DFT results

Within HISS, V_O + 2 H near the amorphous SiO$_{2}$/amorphous InGaZnO$_{4}$ interface, model 2 (0.5 Å deep in a-InGaZnO$_{4}$, measured from interface 1) (remark: one site in one model; the glass itself may hold the carrier; includes a wider rearrangement of the stack; the same calculation in HSE06 missed its lab check) is found to have a (+2/0) charge transition level above the a-InGaZnO$_{4}$ VBM of 3.48 eV.